DFT results

| compound | case | theory | remark | result |
|---|---|---|---|---|
| Pd at the Σ5 (210)[001] symmetric tilt grain boundary in bcc Mo | one solute atom per 0.89 nm² | RPBE | only its sign in r2SCAN was checked against measurements | Rice-Wang change in cleavage work per impurity atom (negative when embrittling), impurity left in place on cleavage -0.19 eV |
| P substituting for Al at the Σ3 (111)[1-10] symmetric tilt grain boundary in CsCl-type RuAl | one solute atom per 0.62 nm² | DFT (PBEsol) | not checked against measurements; the fracture surfaces are metastable | Rice-Wang ΔW_sep per solute, most favorable free-surface site on either side of the fracture (< 0 embrittling) -1.07 eV |
| interstitial F at the Σ5 (310)[001] symmetric tilt grain boundary in CsCl-type NiAl | one solute atom per 0.78 nm² | RPBE | not checked against measurements | Rice-Wang change in cleavage work per impurity atom (negative when embrittling), impurity left in place on cleavage -2.06 eV |
| Mn solute at the Σ7(321)[-111] STGB of fcc Cu | areal solute density 1/0.96 nm⁻² | DFT (PBEsol) | only its sign in r2SCAN was checked against measurements | Rice-Wang ΔW_sep per solute, most favorable free-surface site on either side of the fracture (< 0 embrittling) 0.37 eV |
| Ta at the hcp Ru Σ7 (21-30)[0001] symmetric tilt GB | areal solute density 1/0.61 nm⁻² | DFT (r2SCAN) | only its sign was checked against measurements; the host has moments that may be an artifact | Rice-Wang change in cleavage work per impurity atom (negative when embrittling), impurity left in place on cleavage 0.68 eV; ΔW_sep (solute at its as-cleaved surface site) 0.18 J/m2 |
| fcc Rh Σ9 (221)[1-10] symmetrical tilt grain boundary with Cu impurity | areal solute density 1/0.87 nm⁻² | DFT (PBEsol) | only its sign in r2SCAN was checked against measurements | Rice-Wang ΔW_sep per solute, most favorable free-surface site on either side of the fracture (< 0 embrittling) -0.57 eV |
| Mn at the Ir Σ11 (113) symmetric tilt GB with [1-10] tilt axis (fcc) | areal solute density 1/0.86 nm⁻² | DFT (PBEsol) | only its sign in r2SCAN was checked against measurements | Rice-Wang ΔW_sep per solute, most favorable free-surface site on either side of the fracture (< 0 embrittling) -0.09 eV |
| Al substituting for Ni at the (110) twin boundary in MnP-type NiSi | one solute atom per 0.68 nm² | RPBE | not checked against measurements; the fracture surfaces are metastable; a lower, rearranged form isn't counted | Rice-Wang ΔW_sep per solute, most favorable free-surface site on either side of the fracture (< 0 embrittling) -1.43 eV |
| H interstitial located at the Sigma 11 (113)[1-10] symmetric tilt boundary in fluorite CoSi2 | areal solute density 1/0.94 nm⁻² | DFT (PBEsol) | not checked against measurements; the fracture surfaces are metastable | Rice-Wang ΔW_sep per solute, most favorable free-surface site on either side of the fracture (< 0 embrittling) -0.77 eV |
| Au solute atom at a CSL interface of Cu(111) and Ru(0001) | Γ = 1/0.72 atoms/nm², 13:12 interface supercell, twisted by 16.1°, Ru lattice strained -2.7% and -2.7% | DFT (r2SCAN) | this method missed its lab check; an idealized interface, with no sites tried inside the Ru; the conductor would break within itself first | change in Griffith work of interfacial separation per solute atom (Rice-Wang, negative if embrittling), solute on the copper fracture surface -0.62 eV; W_sep(segregated) − W_sep(clean), solute on the Cu free surface -0.14 J/m2 |